Computed values

Crystal, Space group, Case, Functional, Remark, Result
"cleavage of hydrogen from surface-bound AlHCl, with AlCl and H both staying adsorbed, on Ni2Al3(10-11) terminated by aluminum", -, -, optB88-vdW//rev-vdW-DF2, this method puts whole depositions too far uphill, reaction energy with each species adsorbed separately -0.23 eV
C, No. 227, "vacancy-vacancy pair (VC–VC), total magnetization (μB): 1 for q = -1, 0 for q = -2", DD-r2SCAN, the spin is unsure; may be a broken-symmetry spin state; such values missed their lab check, "relaxation energy in charge state -1, from the equilibrium geometry of charge state -2 0.10 eV; S_HR in charge state -1, from the geometry of charge state -2 1.2; 1D effective phonon energy ħΩ, charge -1, -1/-2 CCD 84 meV; relaxation energy in charge state -2, from the equilibrium geometry of charge state -1 0.09 eV; S_HR in charge state -2, from the geometry of charge state -1 1.1; 1D effective phonon energy ħΩ, charge -2, -1/-2 CCD 81 meV"
amorphous-phase As2Se3, -, "reaction Se-Se + H2 → Se-H + H-Se of one molecule with one Se-Se bond, one 2.37 Å bond taken as representative, with the attacked Se bonded to 1 Se and 1 As and the leaving Se bonded to 1 Se and 1 As at an angle of 101° to the bond", r2SCAN on r2SCAN+rVV10 geometries, "barely checked against measurements; a learned potential made the glass; other bonds change too; probably about 0.2 eV too low, to judge by coupled cluster on molecules", transition state energy E_TS (referenced to the free gas and pristine glass) 1.98 eV; ΔE‡ relative to the molecule's lowest minimum beside the bond 1.82 eV
monoclinic ZrO2, P21/c, "Ta on Zr's site next to interstitial O, charge 0, spin 1/2, about C1 symmetry, nucleus: Zr with 7 O at 2.06 to 2.30 Å, 3.12 Å from the atom with the most spin", PBEsol on HSE06 geometries, this charge is never the stable one, N↑ − N↓ in the atom's Voronoi cell -0.005 electrons
reaction Ir(EtCp)* → Ir(cyclo[C(CH2CH2)CHCHCHCH])* + H* on Ir(100), -, -, rev-vdW-DF2, -, "breaking C-H bond distance at the TS 1.50 Å; absolute value of the transition-state imaginary frequency, frozen slab 740 cm⁻¹; q_Bader(ads) at the TS 0.24 e; zero-point energy correction to the forward activation energy -0.17 eV"
zinc-blende GaP, F-43m, "Mg on Ga's site next to a vacancy of P, charge -1, spin 1/2, about Cs symmetry", DD-PBE0 on HSE06 geometries, -, total spin population on the Ga atoms 0.61 electrons; total spin population on the Mg atoms 0.05 electrons; total spin population on the P atoms 0.35 electrons
gas-phase ion-pair formation e⁻ + NiH(iPr-amd) → Ni(iPr-amd)⁺ + H⁻ + e⁻, -, "iPr-amd: N,N'-diisopropylacetamidinato", r2SCAN-D4//ωB97X-D3(BJ), not checked against measurements, "E_th (thermochemical, 0 K) 8.08 eV"
"hydroxylated α-cristobalite SiO2(101) (single silanols, 4.9 OH/nm²)", -, "band of the symmetric C-H stretch of CH3 bonded to N (6 modes per cell) at the reacting site after the step O-H* + HfCp(NMe2)3 → O-Hf(NMe2)3* + CpH, supercell cross-section 1.6 nm²", r2SCAN+rVV10, such values missed their lab check in r2SCAN+rVV10; the product may have lower forms, harmonic wavenumber of the lowest mode in the band 2921 cm⁻¹; highest harmonic frequency in the band 2961 cm⁻¹
uncovered (0001) face of cobalt, -, "surface Co atom (bonded to H and 9 Co; level with the adsorbate-free surface's top heavy atom; one of 2 alike) beside the adsorbed product of the step OMe* → H2C=O* + H* (earlier: OMe is adsorbed alone), areal coverage of 1.19 per square nanometer", PBEsol ΔSCF on r2SCAN+rVV10 geometries, the product may have lower forms; about the mean of a spin-split line, XPS chemical shift of Co 2p3/2 from the substrate component -0.20 eV
wurtzite ZnO, No. 186, "substitutional N impurity at the O site (NO), neutral spin-1/2 defects at 1×10²⁰ cm⁻³, direction-averaged", r2SCAN + T-matrix and Boltzmann transport, this method missed its lab check; leaves out scattering by the defect's spin or reorientation; the change in the bonds probably reaches beyond the atoms calculated, "κ_L (300 K, defect mass perturbation only) 48.1 W/m·K; phonon thermal conductivity at 300 K with defect-induced force-constant changes but no mass difference 41.8 W/m·K"
"first-TS structure for aqueous H2O2 etching of the Hf-O bond in Hf(OH)2F-OHf(OH)3, modelling HfO2, with the O-O bond of H2O2 intact", -, "3 further explicit waters, etchant at 1 mol/L, a path on which the metal first binds the new group; at this point: Hf-O forms", B3LYP-D4/C-PCM, -, Hf–O_LG distance (LG: leaving group) 2.127 Å; magnitude of the imaginary wavenumber 107 cm⁻¹; d(Hf–O) of the forming bond 3.061 Å; angle between the incoming and leaving groups at the reaction center 70 °
clean Pd(111) single-crystal surface, -, "ordered monolayer of the phosphonic acid C8H19O3P (R-PO(OH)2 → RPO3H* + ½ H2, R = octyl), 3.81 molecules per square nanometre, with 1 in the computational cell", rev-vdW-DF2, "this kind of calculation missed its lab check; r2SCAN+rVV10's magnetism here may be an artefact; such tilts were far too large; without spin, though the layer may be magnetic", chain tilt angle from the surface normal 51 °
the gas-phase ligand exchange Rh(acac)(cod) + Al(CH3)2Cl → Rh(cod)Cl + Al(acac)(CH3)2, -, "acac: acetylacetonate, cod: 1,5-cyclooctadiene", transition-state theory with Eckart tunneling on PW6B95-D3(BJ)//ωB97X-D3(BJ), "not checked against measurements; overstated, as the saddle lies below the reactants", log10(k_∞/cm³ molecule⁻¹ s⁻¹) at 100 °C -10.9; log10(k_∞/cm³ molecule⁻¹ s⁻¹) at 200 °C -12.0; log10(k_∞/cm³ molecule⁻¹ s⁻¹) at 300 °C -12.8; log10(k_∞/cm³ molecule⁻¹ s⁻¹) at 400 °C -13.3
corundum (Al2O3), -, "substitutional In impurity at the Al site (InAl), ground-state structure at each charge state q", DD-r2SCAN, not checked against measurements, "relaxation volume ΔV_rel of the 0 charge state 9.9 Å3; slope of the defect formation energy versus biaxial strain in the (001) plane (tensile positive) for charge state 0 -304 meV/%; strain derivative of the defect formation energy under uniaxial tension along [100], charge state 0 -107 meV/%"
h-BN, -, "C-C pair (CB–CN), at the measured lattice, charge -1, spin 1/2, about C2v symmetry, nucleus: N with 1 C at 1.42 Å and 2 B at 1.44 to 1.46 Å, 1.42 Å from the atom with the most spin, mean of 2 alike", r2SCAN on HSE06 geometries, in a test radical the isotropic part was over 25% off the all-electron value, isotropic hyperfine parameter A_iso of ¹⁴N -5.58 MHz; ¹⁴N anisotropic hyperfine constant b (A∥ = a + 2b) 0.06 MHz
monoclinic Ga2O3, -, "substitutional Re impurity at the Ga site (ReGa), charge +2, spin 1, on the Ga site with 6 O at a mean 2.00 Å, about C1 symmetry, nucleus: Ga with 6 O at 1.90 to 2.19 Å, 3.18 Å from the atom with the most spin", HSE06, -, ⁶⁹Ga quadrupole coupling constant 13.5 MHz; asymmetry parameter η 0.59; N↑ − N↓ in the atom's Voronoi cell 0.008 electrons; net s-electron spin within the atom's projector augmented-wave sphere 0.005 electrons; spin-up minus spin-down p occupation in the atom's PAW sphere 0.004 electrons; d-projected spin magnetization within the atom's PAW sphere 0.001 electrons
AlF3 + SnCl4 → AlClF2 + SnCl3F (gas-phase ligand exchange), -, -, collision-limit rate theory on r2SCAN-D4//ωB97X-D3(BJ), "not checked against measurements; no saddle was found, and the real rate may be far lower", upper-bound log₁₀[k_∞(100 °C)/(cm³ molec⁻¹ s⁻¹)] -15.3; upper-bound log₁₀[k_∞(200 °C)/(cm³ molec⁻¹ s⁻¹)] -13.8; upper-bound log₁₀[k_∞(300 °C)/(cm³ molec⁻¹ s⁻¹)] -12.8; upper-bound log₁₀[k_∞(400 °C)/(cm³ molec⁻¹ s⁻¹)] -12.0
InGaZnO4 in a low-density amorphous state at 5.24 g/cm³, -, "O atom (neighbours Ga at 1.82 Å (which has 4 O), Ga at 1.91 Å (4 O), Ga at 1.92 Å (4 O); 1.84 Å from the defect) at an O vacancy (charge +2; the missing O was bonded to 1 In and 2 Ga; nearest metals Ga at 1.9 Å, Ga at 2.2 Å, In at 2.7 Å, Ga at 3.2 Å and Zn at 3.5 Å), convolved with a 1 eV broadening function, energies calibrated on the observed peak of ZnO", r2SCAN with a full core hole, such values missed their lab check; a learned potential made the glass, "X-ray absorption onset E_onset at the O K edge (0.25 Mb criterion) 532.38 eV; E_centroid (O K-edge XAS, 528–548 eV) 539.06 eV; oxygen K-edge absorption peak energy (1st of 4 peaks) 533.6 eV; O K-edge NEXAFS peak energy (2nd peak out of 4) 535.3 eV; O K-edge absorption peak energy (3rd of 4 peaks) 538.8 eV; photon energy of the 4th of 4 absorption maxima at the oxygen K edge 541.9 eV"
W(001)/o-Hf0.5Zr0.5O2/W(001) heterostructure with excess O at an areal density of 6.0 nm⁻², -, "O atom (bonded to 1 Si at 1.65 Å, 2 Hf at 2.35 to 2.54 Å and 1 Zr at 2.40 Å; bonded to the added Si; 4.1 Å into the orthorhombic Hf0.5Zr0.5O2 from the electrode's outer plane that the polarization points towards) at Si on Zr's site (3.5 Å into the orthorhombic Hf0.5Zr0.5O2 from the electrode's outer plane that the polarization points towards) in a stack", PBEsol ΔSCF on r2SCAN geometries, "atoms' shifts narrowly missed their lab check; one small model of the interface; the stack has a lower, rebuilt form; atoms move off their sites; the shift's zero is unsure by a few tenths of an eV", oxygen 1s binding-energy shift relative to the mean line of defect-free orthorhombic Hf0.5Zr0.5O2 atoms 3 to 5.5 Å from the metal 1.51 eV; initial-state part of the O 1s shift (relative to the mean line 3 to 5.5 Å from the metal in the orthorhombic Hf0.5Zr0.5O2 without the defect) 1.12 eV; final-state (screening) part of the O 1s shift (relative to the mean line 3 to 5.5 Å from the metal in the orthorhombic Hf0.5Zr0.5O2 without the defect) 0.39 eV
amorphous Ga-Zn oxide (Ga:Zn = 5:1), -, "O atom (bonded to 3 Ga at 1.87 to 1.91 Å), defect-free, quenched sample 4", LAK on r2SCAN geometries, such values missed their lab check; a learned potential made the glass, ¹⁷O quadrupole coupling C_Q (eQV_zz/h) 5.31 MHz
wurtzite GaN, No. 186, "substitutional Pd impurity at the Ga site (PdGa), charge 0, spin 3/2, about C3v symmetry, nucleus: N with 4 Ga at 1.94 to 1.95 Å, 4.92 Å from the atom with the most spin, mean of 6 alike", DD-PBE0 on HSE06 geometries, -, isotropic hyperfine parameter A_iso of ¹⁴N 1.08 MHz; ¹⁴N anisotropic hyperfine constant b (A∥ = a + 2b) 0.33 MHz; ¹⁴N NQCC -0.10 MHz; N↑ − N↓ in the atom's Voronoi cell 0.017 electrons
TiAl3, No. 139, "substitutional Y impurity at the Al site (YAl), lowest-energy inequivalent site, rich limits bounded by the elemental phases or spontaneous vacancy formation, competing compounds not considered", optB86b-vdW on r2SCAN geometries, not checked against measurements, "defect formation energy of dissolved Y, Ti-rich chemical potentials, bulk Y reference 0.70 eV; defect formation energy of dissolved Y, Al-rich chemical potentials, bulk Y reference 1.24 eV"
one Se atom on free-standing pristine monolayer 1H-WSe2, -, at the transition state for passing through, HSE06-D3(BJ) on r2SCAN+rVV10 geometries, "bonds of the sheet break open; new bonds form within the sheet; the top is a crossing of two spin states, not a saddle; changing places with one of the sheet's atoms may be far easier", total spin moment M_s 2 μ_B; calculated Γ-point energy gap E_g in a supercell with 81 sheet atoms 0.42 eV
unsupported 6-cation-layer (100) slab cleaved from ferroelectric o-ZrO2 (Pca21), -, "polar along c, 1×2 lateral cell, bare faces, Nb–N co-doping (1 Nb for Zr, 1 N for O) per 51 Å², at the first subsurface cation layer", LDA on r2SCAN+rVV10 geometries, not checked against measurements, "niobium dissolution energy (monoclinic NbON in, monoclinic ZrO2 out) 0.504 eV per Nb; E_vac offset change vs. undoped film (dopant-side face − far face) -0.14 eV"
SiI3OH* → SiI3* + OH* on Si-terminated Mo5Si3(110), -, -, harmonic transition-state theory on RPBE//rev-vdW-DF2, "the path may rise further; only an estimate, as no saddle converged", base-10 logarithm of the per-site reverse rate constant in s⁻¹ at 300 °C and unit coverages 7.7; log10 of the reaction probability per gas-surface collision at 300 °C -9.8
rutile GeO2, -, "substitutional Ni impurity at the Ge site (NiGe), total magnetization (μB): 1 for q = -1, 2 for q = -2", HSE06, such values missed their lab check, "relaxation energy in charge state -1, from the equilibrium geometry of charge state -2 1.04 eV; S_HR in charge state -1, from the geometry of charge state -2 14; 1D effective phonon energy ħΩ, charge -1, -1/-2 CCD 68 meV; relaxation energy in charge state -2, from the equilibrium geometry of charge state -1 1.10 eV; S_HR in charge state -2, from the geometry of charge state -1 15; 1D effective phonon energy ħΩ, charge -2, -1/-2 CCD 66 meV"
gaseous MoCl5(py)⁻, -, "triplet, anion of: pentachloro(pyridine)molybdenum", ωB97X-D3(BJ), -, Hirshfeld charge on Mo 0.52 e; minimum Hirshfeld atomic charge q(Cl) -0.37 e; most positive chlorine Hirshfeld atomic charge -0.26 e; Hirshfeld charge on the pyridine ligand 0.04 e; Hirshfeld spin population on the Mo atom 1.64; lowest Hirshfeld spin population on a single Cl atom 0.04
the aqueous cleavage of the Si-N bond of Si(NH2)F2-N(SiH3)2 (a cluster model of silicon nitride) by H3PO4 with H3O⁺, -, "3 further explicit waters, etchant at 1 mol/L, its parts already together, associative path", r2SCAN-D4/SMD//B3LYP-D4, "this method missed its lab check; no saddle was found, so a constrained structure stands in for it", Gibbs free energy of the first transition state (Si-O bond formation) relative to the separated reactants at 25 °C 13.2 kJ mol⁻¹
amorphous indium-zinc oxide (1:1 In:Zn), -, "Zn atom (bonded to 4 O at 1.90 to 2.06 Å) (the 3rd highest in coupling of 3 such), quenched, defect-free, sample ID 6", LAK on r2SCAN geometries, such values missed their lab check; a learned potential made the glass, nuclear quadrupole coupling constant C_Q of ⁶⁷Zn 24.2 MHz
2H-MoSe2 (P63/mmc) with Ge on 2.08% of the Se sites (6.7×10²⁰ cm⁻³), -, "bulk layered crystal, periodic array of neutral dopants, at the undoped r2SCAN+rVV10 lattice, no spin-orbit coupling", TASK on r2SCAN+rVV10 geometries, not checked against measurements; one dopant per cell can't show mixed charge states, no. of free carriers per dopant (host conduction or valence band) 0.00
RuAl, No. 221, "freestanding 1.12-nm-thick (111)-oriented thin film, 13 atomic layers, Al-terminated on both sides, ordered F adlayer of 6.5 atoms/nm² on the top surface, T = 300 K, transport along [1-21]", PBEsol on rescaled r2SCAN geometries, not checked against measurements, ballistic conductance per unit width for a Fermi level shift of -0.2 eV 12.3 G₀/nm; ballistic conductance per unit width for a Fermi level shift of -0.1 eV 11.7 G₀/nm; ballistic conductance per unit width for a Fermi level shift of +0.1 eV 10.2 G₀/nm; ballistic conductance per unit width for a Fermi level shift of +0.2 eV 8.58 G₀/nm
amorphous gallium-zinc oxide (2:1 Ga:Zn), -, "Ga atom (bonded to 4 O; 3.74 Å from the defect) at an O vacancy holding one H (charge +1; as H on metal; the missing O was bonded to 2 Ga and 1 Zn; nearest metals Ga at 1.6 Å, Zn at 1.9 Å, Ga at 2.1 Å, Zn at 3.4 Å and Zn at 3.7 Å)", r²SCAN, such values missed their lab check; a learned potential made the glass, ⁷¹Ga quadrupole coupling C_Q (eQV_zz/h) 13.0 MHz; electric field gradient asymmetry parameter 0.74